Computed values

Hf3BN5 (P4/ncc) was studied in DFT-r2SCAN, where its ρ equals 11.33 g/cm³, its energy above the lowest-energy combination of other phases equals 240 meV atom⁻¹ and its crystal binding energy relative to isolated atoms equals 6.99 eV per atom.
Within DFT-r2SCAN, TlNi₂Te₂ (I4/mmm) is found to have a ρ of 8.22 g/cm³, an energy above the lowest-energy combination of other phases of 47 meV atom⁻¹, a crystal binding energy relative to isolated atoms of 3.37 eV per atom and a total DOS at the Fermi energy of 0.53 per eV per atom.